DFT results

ZnSiO3 ilmenite, (10-10)-plane biaxial strain: +2%, cell clamped out of plane / rigid-ion Morse (force field) / E_strain: 9.383 meV atom⁻¹ / average in-plane normal stress (+ tensile, − compressive): 7.637 GPa
Pt2NiZn in I4/mmm, spins ferromagnetic / OFR2 (remark: doubtful: it includes the strain energy of another functional's geometry) / ΔHf: -0.32 eV atom⁻¹
GaInAl2N4 in C2/m, no. 12, uniaxial strain ∥ [001]: -1.5% / r2SCAN / E_strain: 2.794 meV atom⁻¹ / longitudinal stress in uniaxial tension (+) or compression (−): -6.042 GPa
Li7Al3 in C2/m, no. 12, in the unit cell of Ag7Al3 / r2SCAN (remark: doubtful) / DOS near EF (about ±0.2 eV): 0.357 states/eV per atom